Computed values

## six-coordinate site of α-AlF3(01-12), reaction Al(acnac)3* → Al vacancy + Al(acnac)3(g) (acnac = 4-iminopent-2-en-2-olate) at a top Al atom (originally bonded to 6 F), 1.92 nm^2 surface supercell
rev-vdW-DF2//r2SCAN+rVV10 results
remark: not checked against measurements; a state may be metastable; crowded by its periodic images
energy change on desorption of the etch product: 3.32 eV